First-principles data

clean Cu(100) single-crystal surface, ordered monolayer of the alkyne C20H38 (R-C≡CH → RCC* + ½ H2, R = octadecyl) by optB88-vdW on rev-vdW-DF2 geometries (remark: not checked against measurements; a small difference, which magnifies errors) → reaction energy ΔEr per molecule inserted into the monolayer (from 3.94 to 4.51 molecules/nm², negative if downhill) -2.5 eV, reaction energy ΔEr per molecule inserted into the monolayer (from 4.51 to 5.26 molecules/nm², negative if downhill) -3.0 eV
clean W(110) single-crystal surface, ordered monolayer of the phosphonic acid C12H27O3P (R-PO(OH)2 → RPO3* + H2, R = dodecyl) by r²SCAN+rVV10 on rev-vdW-DF2 geometries (remark: not checked against measurements; a small difference, which magnifies errors) → reaction energy ΔEr per molecule inserted into the monolayer (from 3.54 to 4.04 molecules/nm², negative if downhill) -5.0 eV, reaction energy ΔEr per molecule inserted into the monolayer (from 4.04 to 4.72 molecules/nm², negative if downhill) -4.8 eV
amorphous SiO2 with 4.1 OH/nm², inhibitor layer of bis(dimethylamino)dimethylsilane (bound by SiMe2(NMe2)2 + H* → SiC4H12N* + C2H7N), 1.45 nm² surface unit cell by rev-vdW-DF2//r²SCAN+rVV10 (remark: r2SCAN+rVV10 missed its lab check on layers' densities and losses; one patch of a glass that a learned potential made; the slab has a lower form) → ΔE per molecule added, θ = 0 → 0.7 nm⁻² -1.40 eV, ΔE per molecule added, θ = 0.7 → 1.4 nm⁻² -0.66 eV, ΔE per molecule added, θ = 1.4 → 2.1 nm⁻² -0.98 eV, ΔE per molecule added, θ = 2.1 → 2.8 nm⁻² -0.34 eV
amorphous Al2O3 with 7.2 OH/nm², inhibitor layer of (tert-butyl)(dimethylamino)dimethylsilane (bound by SiMe2(tBu)(NMe2) + H* → SiC6H15* + C2H7N), 1.11 nm² surface unit cell by ωB97M-V//r²SCAN+rVV10 (remark: r2SCAN+rVV10 missed its lab check on layers' densities and losses; one patch of a glass that a learned potential made; the slab has a lower form; this layer may not form) → ΔE per molecule added, θ = 0 → 0.9 nm⁻² -1.33 eV, ΔE per molecule added, θ = 0.9 → 1.8 nm⁻² -1.28 eV, ΔE per molecule added, θ = 1.8 → 2.7 nm⁻² -0.23 eV
bare (001) surface of the monoclinic polymorph of HfO2, ordered monolayer of the carboxylic acid C3H6O2 (R-COOH → RCOO* + H*, R = ethyl, H* on a surface anion) by optB88-vdW on rev-vdW-DF2 geometries (remark: not checked against measurements; a small difference, which magnifies errors; at one density or more, includes a rearrangement of the surface) → reaction energy ΔEr per molecule inserted into the monolayer (from 2.53 to 3.79 molecules/nm², negative if downhill) -2.0 eV